We ran HSE06-D3(BJ)//r2SCAN+rVV10 on a neutral O atom on N's site in clean GaN(10-10), strained by −3.0% in its plane (1.24 nm² cell) (remark: r2SCAN+rVV10 missed its lab check; the dopant has lost some of that site's bonds; the reference has a trapped carrier, so it depends on that one's depth) and found that its segregation energy from the 6th to the 3rd atomic layer, negative if favorable is -0.71 eV.